Simulation summary

PET-OMat-S (machine-learned potential) run on tetragonal Au3Mg5(101) in #140, 11.9 Å slab finished: surface energy = 0.8 J/m2